Computed values

| compound | space group | functional | result |
|---|---|---|---|
| Ga3IrRhNiTi3 | P-6 | DFT-r2SCAN | minimum Ni–Ga interatomic distance 2.43 Å; minimum Rh–Ga interatomic distance 2.60 Å; minimum Ir–Ga interatomic distance 2.63 Å; minimum Ti–Ir interatomic distance 2.66 Å |
| Al5Ga5Ag2 | C2/m | DFT-r2SCAN | minimum Ag–Ga interatomic distance 2.59 Å; minimum Ag–Al interatomic distance 2.63 Å; minimum Ga–Al interatomic distance 2.68 Å |
| Al3VHf2 | P6_3/mmc | DFT-r2SCAN | first-neighbor distance r(Al–Al) 2.61 Å; minimum V–Al interatomic distance 2.65 Å; minimum Hf–Al interatomic distance 3.04 Å |
| Ca4Ba | Immm | DFT-r2SCAN | first-neighbor distance r(Ca–Ca) 3.80 Å; first-neighbor distance r(Ba–Ba) 3.97 Å |
| MgAgAs-type SnAuSc | - | DFT-r2SCAN | minimum Au–Sn interatomic distance 2.80 Å; minimum Sc–Au interatomic distance 2.80 Å |
| PdMnGe | P-62m | DFT-r2SCAN | minimum Pd–Ge interatomic distance 2.48 Å; minimum Mn–Ge interatomic distance 2.71 Å |
| Fr2Np3O14Te2 | P-1 | DFT-r2SCAN | minimum Np–O interatomic distance 1.78 Å; minimum Te–O interatomic distance 1.86 Å; minimum Fr–O interatomic distance 3.08 Å |
| Sn2InCa8 | C2/m | DFT-r2SCAN | minimum Ca–Sn interatomic distance 3.18 Å; minimum Ca–In interatomic distance 3.23 Å |
| Pd2SrS3 | P4_12_12 | DFT-r2SCAN | minimum Pd–S interatomic distance 2.27 Å; minimum Sr–S interatomic distance 3.03 Å |
| MgMn3Te4 | P-4m2 | r2SCAN+rVV10 | minimum Mn–Te interatomic distance 2.72 Å; minimum Mg–Te interatomic distance 2.78 Å |
| AcIr3Ge2 | P6/mmm | DFT-r2SCAN | minimum Ir–Ge interatomic distance 2.52 Å; minimum Ac–Ge interatomic distance 3.33 Å |
| Al3ZnY3Si2 | P-62m | DFT-r2SCAN | minimum Zn–Al interatomic distance 2.69 Å; minimum Al–Si interatomic distance 2.70 Å; minimum Y–Zn interatomic distance 2.82 Å |
| CaY2Cu4Ga2 | C2/m | DFT-r2SCAN | minimum Cu–Ga interatomic distance 2.49 Å; minimum Ca–Cu interatomic distance 2.85 Å; minimum Y–Cu interatomic distance 2.93 Å |
| Ni9Mn2Sc | P4/mmm | DFT-r2SCAN | first-neighbor distance r(Ni–Ni) 2.49 Å; minimum Mn–Ni interatomic distance 2.50 Å; minimum Sc–Ni interatomic distance 2.54 Å |
| GaFeNb | Imma | DFT-r2SCAN | first-neighbor distance r(Fe–Fe) 2.44 Å; minimum Fe–Ga interatomic distance 2.48 Å; minimum Nb–Ga interatomic distance 2.89 Å |
| V2KSbO8 | C2/m | DFT-r2SCAN | minimum V–O interatomic distance 1.61 Å; minimum Sb–O interatomic distance 1.97 Å; minimum K–O interatomic distance 2.81 Å |